First-principles data

Compound & Case & Theory & Remark & ⁷¹Ga quadrupolar coupling constant C_Q [MHz] \\
\hline
amorphous indium gallium zinc oxide with an atomic ratio of In:Ga:Zn = 2:3:1 & Ga atom (bonded to 5 O; to 4 O without the defect; 2.62 Å from the defect) at interstitial H (charge -1; as a hydroxyl; nearest metals In at 2.6 Å, Ga at 2.6 Å, In at 2.7 Å, Ga at 2.8 Å and In at 2.8 Å) & LAK on r2SCAN geometries & such values missed their lab check; a learned potential made the glass; metals trap two of the electrons, and in HSE06 such forms are almost never as stable as charge +1; includes a lasting rearrangement of the glass & 17.1 \\